Relaxed structures from a DFT study of the etch step (*N)3Si(NH2) + HF(g) + H2O(g) → (*N)2SiF(NH2) + *NH + H2O(g) (HF breaking the Si-N back bond, with H2O as the proton's relay) on amorphous Si3N4 with 4.3 NH2 and 4.3 NH per nm²

They can include metastable forms, forms that only their symmetry keeps from distorting, and reference structures, such as a clean host or a free molecule. Many lattices were held, and may come from another functional. Learned potentials proposed many of the starting structures, and made any amorphous part.

A slab (1 F, 31 H, 46 N, 1 O and 31 Si atoms), relaxed in r2SCAN+rVV10 with the first 39 atoms held:
110
Lattice="10.7284 0 0 0.5929 10.8538 0 0 0 25" pbc="T T F"
H 2.188 4.547 6
H 5.754 2.33 6.18
H 10.494 4.261 6.169
H 3.997 7.335 6.398
H 6.981 8.052 6.418
H 3.483 2.948 6.589
H 6.258 10.457 6.727
H 5.228 4.859 6.786
Si 1.007 4.577 6.898
H 1.956 8.568 7.009
H 10.335 1.802 7.179
N 3.734 6.919 7.282
Si 5.192 1.868 7.478
N 3.711 2.662 7.536
N 8.811 6.255 7.483
H 2.967 10.382 7.474
N 5.474 0.144 7.553
H 8.732 0.884 7.606
H 11.187 8.916 7.608
N 0.959 6.191 7.706
Si 7.428 7.49 7.714
N 8.138 0.096 7.828
Si 4.791 5.75 7.882
Si 2.231 7.385 7.867
N 10.335 8.554 8.019
N 1.193 3.546 8.275
Si 10.277 6.88 8.401
N 3.258 10.443 8.433
Si 10.619 2.415 8.501
N 6.178 6.616 8.522
Si 6.697 0.455 8.707
N 6.376 2.136 8.839
Si 2.889 3.427 8.774
Si 9.291 9.658 8.783
Si 8.696 4.95 8.914
N 7.897 8.588 8.904
N 9.094 3.269 8.985
N 3.942 4.813 9.137
N 2.371 7.853 9.543
Si 2.264 0.794 9.617
N 0.545 1.138 9.556
Si 3.489 9.263 9.627
Si 7.497 3.027 9.848
N 9.796 5.964 9.791
N 7.273 4.741 9.89
N 3.078 2.262 9.999
N 4.98 8.623 9.997
Si 6.64 8.918 10.041
Si 6.425 6.199 10.219
N 7.098 10.533 10.342
N 9.642 10.535 10.308
Si 3.921 5.098 10.819
N 3.43 10.557 10.808
Si 10.526 0.27 10.89
Si 1.95 7.076 11.092
N 7.033 7.59 11.1
N 5.009 6.284 11.247
N 2.288 5.347 11.252
N 7.785 2.462 11.469
Si 10.002 5.765 11.456
Si 8.422 10.363 11.508
Si 3.649 2.45 11.626
N 4.617 3.799 11.61
Si 4.699 7.943 11.614
N 0.968 9.677 11.594
N 11.104 7.053 11.767
N 10.499 4.138 11.872
N 4.732 1.273 12.248
N 3.027 7.977 12.151
N 10.486 1.354 12.257
Si 9.427 2.76 12.327
Si 1.438 4.249 12.322
Si 4.381 10.704 12.267
Si 10.629 8.587 12.415
N 8.959 8.888 12.356
H 5.099 4.019 12.478
N 8.681 6.024 12.515
Si 7.92 7.534 12.541
Si 6.444 1.791 12.57
N 2.193 2.709 12.559
N 5.254 9.271 12.592
Si 2.136 9.361 12.834
N 7.377 0.4 12.904
Si 1.273 1.381 13.227
N 2.938 10.823 13.31
H 8.963 5.704 13.448
H 5.782 9.108 13.447
H 7.855 10.676 13.727
H 1.94 5.988 13.827
N 6.169 2.873 13.856
N 1.533 5.06 13.944
N 0.85 8.816 13.868
N 9.126 3.037 13.983
N 7.08 7.705 14.054
H 6.891 3.483 14.205
H 6.529 6.904 14.341
H 5.319 2.846 14.406
H 9.328 3.924 14.447
H 8.617 2.372 14.544
H 0.447 5.251 14.474
H 2.154 4.536 14.576
H 0.905 8.142 14.62
H 7.709 7.933 14.817
N 0.978 1.717 14.904
F 10.085 5.486 14.944
H 0.13 2.259 15.058
H 0.932 0.863 15.45
H 2.525 2.612 15.352
O 3.301 3.22 15.494
H 3.391 3.282 16.45

A slab (1 F, 31 H, 46 N, 1 O and 31 Si atoms), relaxed in r2SCAN+rVV10 with the first 39 atoms held:
110
Lattice="10.7284 0 0 0.5929 10.8538 0 0 0 25" pbc="T T F"
H 2.188 4.547 6
H 5.754 2.33 6.18
H 10.494 4.261 6.169
H 3.997 7.335 6.398
H 6.981 8.052 6.418
H 3.483 2.948 6.589
H 6.258 10.457 6.727
H 5.228 4.859 6.786
Si 1.007 4.577 6.898
H 1.956 8.568 7.009
H 10.335 1.802 7.179
N 3.734 6.919 7.282
Si 5.192 1.868 7.478
N 3.711 2.662 7.536
N 8.811 6.255 7.483
H 2.967 10.382 7.474
N 5.474 0.144 7.553
H 8.732 0.884 7.606
H 11.187 8.916 7.608
N 0.959 6.191 7.706
Si 7.428 7.49 7.714
N 8.138 0.096 7.828
Si 4.791 5.75 7.882
Si 2.231 7.385 7.867
N 10.335 8.554 8.019
N 1.193 3.546 8.275
Si 10.277 6.88 8.401
N 3.258 10.443 8.433
Si 10.619 2.415 8.501
N 6.178 6.616 8.522
Si 6.697 0.455 8.707
N 6.376 2.136 8.839
Si 2.889 3.427 8.774
Si 9.291 9.658 8.783
Si 8.696 4.95 8.914
N 7.897 8.588 8.904
N 9.094 3.269 8.985
N 3.942 4.813 9.137
N 2.371 7.853 9.543
Si 2.264 0.798 9.609
N 0.543 1.135 9.55
Si 3.477 9.262 9.636
Si 7.493 3.038 9.832
N 9.807 5.949 9.787
N 7.267 4.742 9.878
N 3.079 2.262 9.995
N 4.977 8.65 10.025
Si 6.638 8.919 10.034
Si 6.424 6.205 10.219
N 7.1 10.534 10.34
N 9.644 10.536 10.31
Si 3.916 5.097 10.822
N 3.412 10.567 10.808
Si 10.539 0.252 10.884
Si 1.956 7.065 11.117
N 7.024 7.602 11.088
N 5.005 6.285 11.235
N 2.294 5.337 11.297
N 7.8 2.487 11.469
Si 9.998 5.756 11.459
Si 8.422 10.343 11.504
Si 3.66 2.457 11.613
N 4.653 3.792 11.586
Si 4.713 7.939 11.629
N 0.959 9.669 11.604
N 11.091 7.053 11.755
N 10.489 4.125 11.892
N 4.737 1.268 12.235
N 10.523 1.351 12.248
Si 9.454 2.734 12.229
N 3.037 7.99 12.152
Si 4.371 10.704 12.254
Si 1.435 4.272 12.431
Si 10.619 8.573 12.426
N 8.938 8.876 12.363
Si 6.439 1.794 12.549
H 5.092 4.038 12.469
N 8.651 6.011 12.463
N 2.24 2.721 12.578
Si 7.886 7.518 12.552
N 5.276 9.28 12.617
Si 2.128 9.352 12.842
N 7.394 0.414 12.891
Si 1.316 1.404 13.229
H 8.604 5.489 13.341
N 2.94 10.817 13.317
H 5.384 9.067 13.603
H 7.811 10.671 13.689
N 6.202 2.848 13.869
N 0.846 8.803 13.877
N 9.094 2.821 14.005
N 1.357 4.861 14.04
N 7.031 7.497 14.044
H 8.437 2.077 14.249
H 6.767 3.628 14.199
H 0.653 5.544 14.316
H 5.353 2.744 14.403
H 8.706 3.732 14.418
H 9.998 2.56 14.488
H 2.235 5.1 14.487
H 7.128 6.621 14.56
H 0.943 8.069 14.569
H 7.105 8.283 14.672
N 0.829 1.838 14.836
F 8.01 4.923 14.944
H 1.32 2.642 15.214
H 9.266 5.936 15.389
H 9.596 7.434 15.368
H 0.8 1.081 15.507
O 10.017 6.574 15.465
